At the HSE06 level, the Hf_Si point defect near the HfO2/Si(001) interface (2.7 Å into the Si from interface 2, the lower (001) face of Si against HfO2, at a site bonded to 4 Si) (remark: one site in one model; one charge is only metastable; includes a wider rearrangement of the stack; not converged with the cell's size; its depth differs with its charge; includes rebonding) shows a vertical trap level E_T − E_V(Si) for charge +2 → +1 of 0.45 eV, an E_relax after vertical transition (+2 → +1) of 0.66 eV and a total mass-weighted displacement, +2/+1 of 24.1 amu^½ Å.